According to DFT (PBEsol), NaCl-type GaN with 8.33% Zn and 8.33% Si substitution on the cation sublattice (0 GPa, Ga<sub>40</sub>Zn<sub>4</sub>Si<sub>4</sub>N<sub>48</sub> quasirandom supercell, single configuration) (remark: the same calculation in r2SCAN+rVV10 missed its lab check) has an E − E<sub>wz</sub> of 798.7 meV per formula unit.
At the PBEsol ΔSCF on r2SCAN+rVV10 geometries level, a surface Si atom (bonded to 3 Si, and to O of the adsorbate; 2.6 Å below the adsorbate-free surface's top heavy atom; one of 3 alike) beside reacted RuO4 (split into O2Ru (on Si) and 2 × O (on Si)) on Si(100)-(2×1):H with H–Si–Si–H dimers (at a coverage of 0.85/nm²) (remark: its lab check passed, but had no case like this; other products may be lower) shows a Si 2p3/2 BE (vs. E<sub>vac</sub> of the adsorbate-free surface, one-point calibration to experiment) of 104.62 eV and a Si 2p3/2 BE shift from the substrate signal of 0.63 eV.